Calculated properties

Calculations on Cu3SiO4 (space group I-42m) with r2SCAN yield an interband ε2 (2 eV) of 1.0.
Calculations on ScPtZn4 (space group P6/mmm) with r2SCAN yield a field gradient Vzz (Pt) of -4.10 ×10²¹ V/m² and a field gradient's asymmetry (Pt) of 0.00.
Calculations on holes in TlBa2(OH)7 (space group C2/c) with r2SCAN+SOC (remark: The holes are so heavy that they may hop rather than move in bands, which the calculation assumes) yield a Seebeck coefficient at 300 K (doping 1e+21 per cm³) of 130 μV/K.
With r2SCAN, we obtain for the Mössbauer signal from 193Ir nuclei in ZnIrNiBa (space group R3m) a quadrupole splitting (Ir) of 1.94 mm/s, a field gradient Vzz (Ir) of 12.6 ×10²¹ V/m² and a field gradient's asymmetry (Ir) of 0.00.
With r2SCAN, we obtain for AuZrB (space group Cmcm) a field gradient Vzz (Au) of -9.00 ×10²¹ V/m² and a field gradient's asymmetry (Au) of 0.29.
With r2SCAN+rVV10, we obtain for NbCs2At2Br4 (space group I4/mmm) a sizes of spin moments (with spin-orbit coupling, Nb) of 0.73 μB and a net spin moment (with spin-orbit coupling) of 1.01 μB per formula unit.
With r2SCAN, we obtain for Li2C2 (space group Immm) (at 300 K) a lattice thermal conductivity of 12 W/(m K), an isotopically pure lattice thermal conductivity of 12 W/(m K), a lattice thermal conductivity in 100 nm grains of 9.7 W/(m K), a lattice thermal diffusivity of 4.4 mm²/s and a heat capacity weighted anharmonic linewidth percent of frequency of 2.0.
With r2SCAN, we obtain for CsV3O12Se2 (space group P63) a rms displacement at 298 K (O, c) of 0.113 Å and a rms displacement at 298 K (O, perpendicular to c) of 0.103 Å.
Calculations on Ru3CuO12 (space group R3c) with r2SCAN yield a Curie Weiss temperature of 20 K, a magnon bandwidth of 314 meV, a spin wave stiffness of 382 meV Å² and an exchange stiffness of 0.51 pJ/m.
With r2SCAN, we obtain for AlZn2Ir2NiZr3 (space group Amm2) a quadrupole coupling size (Ir) of 683 MHz and a highest NQR line (Ir) of 343 MHz.
Calculations on the niobium arsenide (001) [I41md]/molybdenum dioxide (001) [P42/mnm] interface with r2SCAN+rVV10 (remark: the work of separation and contact potential missed their lab checks) yield a work of separation of 2.43 J/m² and a contact potential of 0.20 eV.
Calculations on In2CuAgSe4 (space group I-4) with HSE06+SOC yield a undoped Seebeck coefficient (600 K) of -493 μV/K and a undoped Seebeck coefficient (900 K) of -320 μV/K.
Calculations on the holmium/gallium nitride (10-10) metal-semiconductor junction with r2SCAN yield an interface energy of -1.77 J/m².
Calculations on Ba2OTe (space group P4/nmm) with r2SCAN+SOC yield a undoped Seebeck coefficient with scattering by density of states (900 K) of -1072 μV/K.
Calculations on phosphorene on PbBi2Te4 with r2SCAN+rVV10 with HSE06 band edges (remark: this method failed a lab check: barrier for holes) yield a hole barrier from the lower sheet into the upper of -0.145 eV.
Calculations on GaZnMn (space group Cmcm) with r2SCAN+SOC yield an orbital moments (spins along [0 1 0.03], Mn) of 0.012 μB and an orbital moments (spins along a, Mn) of 0.008 μB.
Calculations on a promethium dopant on a barium site (Pm_Ba) in orthorhombic Ba2SiO4 (space group Pnma) (site 4c at 0.01 0.25 0.19, in the growth that favours it most) with r2SCAN with HSE06 band edges (remark: further charges may be stable) yield a formation energy with Fermi level in mid gap of -0.76 eV.
With r2SCAN with HSE06 band edges, we obtain for an aluminum dopant on a germanium site (Al_Ge) in orthorhombic MgGeN2 (in the growth that favours it most) (remark: further charges may be stable) a formation energy with Fermi level in mid gap of 0.72 eV.
With r2SCAN, we obtain for GaPtScY (space group Amm2) a field gradient Vzz (Pt) of 29.3 ×10²¹ V/m² and a field gradient's asymmetry (Pt) of 0.37.
With r2SCAN, we obtain for V4O9 (space group Pnma) a spin wave stiffness of 352 meV Å² and an exchange stiffness of 1.9 pJ/m.
With r2SCAN+rVV10, we obtain for the 197Au Mössbauer spectrum of Ba2NiAuAs2 (space group P-6m2) a quadrupole splitting (Au) of 4.81 mm/s, a field gradient Vzz (Au) of 45.4 ×10²¹ V/m² and a field gradient's asymmetry (Au) of 0.00.
With r2SCAN, we obtain for the Mössbauer signal from 193Ir nuclei in AgIr2Mg3Y3 (space group P-62m) a quadrupole splitting (Ir) of 2.51 mm/s, a field gradient Vzz (Ir) of 16.3 ×10²¹ V/m² and a field gradient's asymmetry (Ir) of 0.00.
With r2SCAN+SOC, we obtain for CuPt6Ni (space group C2/m) an orbital moments (spins along [−0.70 0 1], Ni) of 0.022 μB, an orbital moments (spins along [−0.70 0 1], Cu) of -0.005 μB and an orbital moments (spins along b, Ni) of 0.006 μB.
Calculations on the inner-shell 3d5/2 electrons of As atoms in ordered InSb0.75As0.25 (space group P-43m) with HSE06 yield a binding energy from the Fermi level of 40.17 eV.